Calculated properties

Calculations on a sheet of WNbSSe3 with GGA-PBEsol yield an E_form of -0.8 eV/atom. Calculations on Pb2STe (P4/mmm) with PET-MAD-S 1.6 (machine-learned potential) yield an E_form of -0.5 eV/atom. With GGA-PBE, we obtain for Cs2Zn3N2S (P6/mmm) an E_form of -0.1 eV/atom. With SevenNet-0 (machine-learned potential), we obtain for Au3Cd2 (P-3m1) an E_form of -0.1 eV/atom. With GGA-PBEsol, we obtain for Nb2WVO8 (Cmm2) an E_form of -2.4 eV/atom. When SiC (P63mc) is measured, the formation enthalpy is -65.2 kJ/mol (6H, 298 K). Calculations on 6H-SiC (P63mc) (started as P63mc (form 2)) with GGA-PBE (remark: doubtful: it includes the strain energy of another functional's geometry) yield an E_form of -0.3 eV/atom. Calculations on AuO2 (P4_2/mnm, tetragonal) with SevenNet-0 (machine-learned potential) (remark: doubtful: it includes the strain energy of another functional's geometry) yield an E_form of 0.1 eV/atom. Calculations on ordered In0.8Al0.2Sb (Cm, monoclinic) with GGA-PBE yield an E_form of -0.1 eV/atom. With DFT-LDA, we obtain for TiMoN2 (P-6m2) (remark: doubtful: it includes the strain energy of another functional's geometry) an E_form of -1.4 eV/atom. With MACE-MPA-0 (machine-learned potential), we obtain for Cu3ZnO4 (Imm2, orthorhombic) an E_form of -0.8 eV/atom. Calculations on PbSnAs2 (R3m) with GGA-PBE yield an E_form of 0.1 eV/atom. Calculations on Sr2MnSnO6 (P4/mmm, tetragonal) with GGA-PBEsol (remark: not the ground state) yield an E_form of -2.3 eV/atom. With GGA-PBE, we obtain for Ni20Sn3C6 (Fm-3m, cubic) an E_form of 0.1 eV/atom. With rev-vdW-DF2, we obtain for Janus SnSSe (P3m1, trigonal) an E_form of -0.4 eV/atom. With LAK, we obtain for La2TiInO6 (P4/mmm, tetragonal) (remark: doubtful: it includes the strain energy of another functional's geometry) an E_form of -3.0 eV/atom. With PBE+U, we obtain for Li2CoMnF7 (C2/m, monoclinic) an E_form of -2.7 eV/atom.